## LuCuGa in P63/mmc
PET-OMAD-S (machine-learned potential) results
volume: 18 Å³ per atom

## Cd2S3Zn in Imm2
DFT-PBEsol results
formation energy: -0.7 eV per atom

## Ir2Ni in P-3m1, -2% uniaxial strain along [11-20]
DFT (LDA) results
magnetic moment: 0.0 μB per atom

## CdGaSSb in R3m
PET-OMAD-S (machine-learned potential) results
formation energy: -0.4 eV per atom

## Ag2AlCu in P4mm
MS-B86bl results
density of states within about 0.2 eV of the Fermi level: 0.257 states/eV per atom
mean Fermi velocity: 11.09 10⁵ m/s

## Ag3Cu5 in Cmmm
SCAN results
density of states within about 0.4 eV of the Fermi level: 0.282 states/eV per atom

## NaFeO3 in R-3
DFT-HSE06 results
formation energy: -1.2 eV per atom

## TiVW in P3m1
RPA@r²SCAN results
formation energy: 0.0 eV per atom